Simulation summary

DFT (r2SCAN) predicts that NiCu₂Sn₄ (No. 12) has an E_f of -0.02 eV/atom. r2SCAN-L gives PbSn2ZnS4 (Cm) an E_f of -0.62 eV/atom. PET-OMAD-S (machine-learned potential) gives ZnHg₆Te₇ (No. 160) an E_f of -0.16 eV/atom. DFT (r2SCAN) predicts that FrTlIBr (No. 10) has an E_f of -1.42 eV/atom. PET-OMat-S (machine-learned potential) gives Mg₃CuAl₃Si₂ (No. 189) an E_f of -0.13 eV/atom. DFT (r2SCAN) gives LaPdAuAg (No. 160) an E_f of -0.62 eV/atom. DFT (r2SCAN) predicts that ordered Cs₀.₇₅Rb₀.₂₅Br (No. 65) has an E_f of -2.10 eV/atom. DFT (r2SCAN) gives In₂Ga₅Sb₇ (No. 160) an E_f of -0.21 eV/atom. hybrid DFT (HSE06) predicts that ordered C₂Si₀.₅Ge₂.₅ (No. 8) has an E_f of 0.61 eV/atom. DFT (LDA) predicts that Fe₂CrCSn (No. 123) (remark: doubtful: it includes the strain energy of another functional's geometry) has an E_f of 0.11 eV/atom. PET-OMAD-S+D3(BJ) (machine-learned potential) gives W₂SeSTe₂ (No. 1) an E_f of -0.40 eV/atom. r2SCAN+D3(BJ)-ATM predicts that MgPd₂Ga (No. 194) has an E_f of -0.64 eV/atom. DFT (r2SCAN) gives Hf₃Pt₂Au (No. 123) an E_f of -0.83 eV/atom. DFT (LDA) gives ordered Si₀.₅Ge₀.₅O₂ (No. 88) (remark: doubtful: it relaxed to a cell whose proportions differ from the given one's by over 8%) an E_f of -2.35 eV/atom. AM05 gives Cs₂BaCa₂Se₄ (No. 12) (remark: doubtful: it includes the strain energy of another functional's geometry) an E_f of -1.60 eV/atom. r2SCAN+D3(BJ) predicts that Sc₅InYN₇ (No. 160) (remark: doubtful: it includes the strain energy of another functional's geometry) has an E_f of -1.88 eV/atom. MS2 gives TiRhAs (No. 216) an E_f of -0.90 eV/atom. DFT (r2SCAN) predicts that Ti₆SeO₅ (No. 189) has an E_f of -2.24 eV/atom. DFT (r2SCAN) gives CdSiCl₆ (No. 148) an E_f of -1.17 eV/atom. DFT-PBEsol predicts that Nb₂PtAl₃ (No. 194) has an E_f of -0.69 eV/atom. PET-MAD-S 1.6 (machine-learned potential) predicts that HfNbN₂ (No. 25) has an E_f of -1.52 eV/atom. DFT-PBEsol predicts that LaInSb₂Te₆ (No. 44) has an E_f of -0.36 eV/atom. DFT-PBEsol predicts that TiIrCoGe (I-4m2) has an E_f of -0.60 eV/atom. revTPSS gives YFeSi (No. 129) (remark: doubtful: it includes the strain energy of another functional's geometry) an E_f of -0.69 eV/atom. DFT-PBEsol gives CaCu₂SiS₄ (No. 121) an E_f of -0.90 eV/atom. DFT-PBEsol predicts that MgBeZn2S4 (R3m) has an E_f of -0.98 eV/atom. DFT-PBEsol gives TlSbBr₆ (No. 12) an E_f of -0.64 eV/atom. DFT (r2SCAN) gives CaGaH₅ (No. 4) an E_f of -0.25 eV/atom. r2SCAN+D3(BJ) gives Cu₂SnS₂Se (No. 44) (remark: doubtful: it includes the strain energy of another functional's geometry) an E_f of -0.43 eV/atom. hybrid DFT (HSE06) gives Ti₂ZnGa₅ (No. 65) an E_f of -0.33 eV/atom. DFT (LDA) gives Ta₄GaSiN₂ (No. 187) (remark: doubtful: it includes the strain energy of another functional's geometry) an E_f of -0.82 eV/atom. rVV10 predicts that CuAu-ordered CuAlSe₂ has an E_f of -0.50 eV/atom.